Q: What does r²SCAN give for CaY2BeO5 in Pna21?
A: The modulus of rigidity is 88 GPa and the Young's modulus (Y) is 223 GPa.

Task: estimate the r²SCAN result for Ba2NiSi3 in P-62m.
Answer: B0 53 GPa

Q: What does r²SCAN give for DyNaO2 in C2/c (remark: 4f moments left out)?
A: The magnetization M is 0.0 μ_B/atom.

Q: What does r²SCAN give for Ti2Ge in P63/mmc?
A: The max. atomic moment is 0.41 μ_B, the magnetization is 0.00 T, the absolute DOS spin polarization at EF is 0.00 % and the energy gain of the FM state over the most stable alternative spin configuration is -7 meV per magnetic atom.

Q: What does r²SCAN give for CaFeO6SrTa in P21 (remark: with a line 84% as strong at 181 cm⁻¹)?
A: The frequency ω of the phonon with the highest infrared intensity is 200 cm-1.

Task: estimate the r2SCAN+rVV10 result for the (010) facet of CZSiS in Pc.
Answer: IP 5.3 eV

Task: estimate the r²SCAN result for CsLaTe3Zn in Cmcm.
Answer: calculated density 5.01 g/cm3, energy relative to competing phases -5 meV per atom and cohesive energy per atom 3.52 eV/atom
In the lab, CsLaTe3Zn (Cmcm) shows a density of 5.248 g/cm³ (orthorhombic, 153 K, calculated from X-ray cell).

Task: estimate the r²SCAN result for Fe7Ge4 in Cmcm.
Answer: V/N 13 Å3/atom

Q: What does r2SCAN+rVV10 give for the (112) surface of Pb5Sb8S17 in C2/c?
A: The γ_surf is 0.3 J/m2.

Q: What does strained cells' stresses (r2SCAN+rVV10) give for InLiMg2Te4 in I-42m?
A: The longitudinal (P-wave) modulus fed into AMSET is 49 GPa.

Task: estimate the r²SCAN result for calcium digermanide in P-3m1.
Answer: V/N 23 Å3/atom

Task: estimate the r²SCAN result for GeHgNa2O4 in I-4.
Answer: V/N 15 Å3/atom